{"formula": "amorphous SiO2 with 4.1 OH per nm²", "case": "reaction O-[C6H15Si]* + MoCl5 → O-MoCl4* + [C6H15Si]Cl at a full inhibitor layer of butyl(dimethylamino)dimethylsilane (bound by SiMe2(nBu)(NMe2) + H* → SiC6H15* + C2H7N; 2.1 per nm²), 1.45 nm² cell", "xc": "r²SCAN+rVV10", "remark": "an unconfirmed saddle; one patch of a glass that a learned potential made; the slab has a lower form", "net Bader charge of the reacting O atom at the TS [e]": -1.54, "net Bader charge of the reacting Si atom at the TS [e]": 2.87, "net Bader charge of the reacting Mo atom at the TS [e]": 2.16, "net Bader charge of the reacting Cl atom at the TS [e]": -0.56}
{"formula": "amorphous Al2O3 surface bearing 7.2 OH groups per nm²", "case": "reaction O-H* + WF6 → O-WF5* + HF at a full inhibitor layer of aniline (bound by aniline + OH* → C6H6N* + H2O; 4.5 per nm²), 1.11 nm² periodic slab model", "xc": "r²SCAN+rVV10", "remark": "an unconfirmed saddle; one patch of a glass that a learned potential made; the slab has a lower form", "net Bader charge of the reacting O atom at the TS [e]": -1.53, "net Bader charge of the reacting H atom at the TS [e]": 0.68, "net Bader charge of the reacting W atom at the TS [e]": 3.04, "net Bader charge of the reacting F atom at the TS [e]": -0.76}
{"formula": "amorphous HfO2 surface bearing 6.7 OH groups per nm²", "case": "reaction AsH3 → AsH2* + H*, 1.19 nm² periodic slab model", "xc": "r²SCAN+rVV10", "remark": "one patch of a glass that a learned potential made", "net Bader charge of the reacting O atom at the TS [e]": -1.31, "net Bader charge of the reacting Hf atom at the TS [e]": 2.65, "net Bader charge of the reacting As atom at the TS [e]": 1.03, "net Bader charge of the reacting H atom at the TS [e]": -0.45}